Cd3Hg2S4Te in Imm2, -3% (100) biaxial strain by HISS+SOC => cell volume per atom 25.9 A^3/atom
Ba2AuAs in Fm-3m by HISS+SOC => cell volume per atom 31.8 A^3/atom
Cr4Te3Se5 in R3 by r2SCAN meta-GGA => cell volume per atom 21.4 A^3/atom
TaAu3 in Pmmn by r2SCAN meta-GGA => cell volume per atom 17.2 A^3/atom
MgSc2SiN4 in I-42m by PET-OMat-S+D3(BJ) (machine-learned potential) => cell volume per atom 12.5 A^3/atom
Hf2Sn in I4/mmm by HSE06 hybrid DFT => cell volume per atom 21.8 A^3/atom
KPd2H in Fd-3m by mBEEF => cell volume per atom 17.3 A^3/atom
CdZnSnO4 in Imma by DFT (PBEsol) => cell volume per atom 12.7 A^3/atom
SnCdS2 in C2 by r2SCAN meta-GGA (remark: doubtful: it relaxed to a cell whose proportions differ from the given one's by over 8%) => cell volume per atom 25.6 A^3/atom
CaCu2GeSi in I4mm by DFT-LDA => cell volume per atom 15.8 A^3/atom
WMo2S2Se4 in Cm by PET-OMat-S+D3(BJ) (machine-learned potential) => cell volume per atom 19.0 A^3/atom
Be2SnSiAs4 in I-4, +1.6% (110) biaxial strain by HISS => cell volume per atom 20.7 A^3/atom
V6CN5 in P-3m1 by HSE06 hybrid DFT => cell volume per atom 8.5 A^3/atom
WNb4 in P-1 by r2SCAN meta-GGA => cell volume per atom 17.5 A^3/atom
ScPt2Al3 in P6/mmm by PET-OMAD-S (machine-learned potential) => cell volume per atom 16.4 A^3/atom
ScNbO4 in C2/c by r2SCAN meta-GGA => cell volume per atom 11.0 A^3/atom